DFT results

polar orthorhombic (Pca21) HfO₂ with Ti on 12.5% of the cation sites, lattice-matched to the polar phase's (111) plane under -2% biaxial strain, own minimum-energy orientation, cation disorder from a single Hf₂₈Ti₄O₆₄ SQS | r2SCAN+rVV10 (remark: not checked against measurements) | min(apc, bpc, cpc): 4.941 Å | pseudocubic lattice parameter bpc, with apc ≤ bpc ≤ cpc: 4.981 Å | maximum pseudocubic lattice parameter: 5.161 Å
amorphous InGaZnO₄ surface model (OH coverage = 6.9 nm⁻²), band of the O-H stretch of weakly hydrogen-bonded OH bonded to Ga (one mode per cell) at the reacting site before the step O-H* + SiMe3(NMe2) → O-SiMe3* + HNMe2, lateral cell size 1.2 nm² | rev-vdW-DF2 (remark: one small patch, and a learned potential made the glass) | average length of the stretching bonds: 0.974 Å
Ce-doped rutile TiO₂ (1 Ce replacing Ti in 16 formula units), stress-free, space group Cm, the ideal rutile cell's axes a ≤ b, single domain at 0 K and fixed strain | r2SCAN+rVV10 with PBEsol's Born charges and ε∞ (remark: this method missed its lab check; the rutile cell can't hold a distortion that may lower it; functionals disagree on how polar it is; seems to include a switch that may be irreversible; the cell is polar, so this may be a frozen ferroelectric's response; undoped rutile TiO2 comes out much too soft) | differential permittivity along a averaged over fields from −1 to +1 MV/cm: 309 | induced polarization P_ind (1 MV/cm, E ∥ a, stiffer sense): 21.38 μC/cm2 | energy storage density at 1 MV/cm along the a axis, in the stiffer sense: 7.59 J/cm³ | polarization change ΔP along a under 1 MV/cm applied in the dielectrically softer sense: 33.21 μC/cm2 | stored energy density at 1 MV/cm along a (softer field polarity): 7.51 J/cm³
amorphous multicomponent oxide with In, Ga and Zn cations in a mole ratio of 4:1:1, In atom (bonded to 5 O; 3.20 Å from the defect) at an O vacancy (charge +2; the missing O was bonded to 2 In and 1 Zn; nearest metals Zn at 1.9 Å, In at 1.9 Å, In at 2.3 Å, In at 3.1 Å and In at 3.2 Å) | r2SCAN (remark: not checked against measurements; a learned potential made the glass; without the cell's charged background, about 0.2 eV higher per unit of positive charge; with the core hole its sign may differ) | initial-state In 1s core-level binding energy shift relative to the In average in the defect-free film: 0.49 eV | defect-induced initial-state shift in the In 1s binding energy of the same atom: -0.01 eV